Calculated properties

amorphous As–S (40 at.% As and 60 at.% S) | a learned potential | density (d) 2.964 g cm⁻³ | atomic density (N) 36.27 atoms/nm³ | average coordination 2.402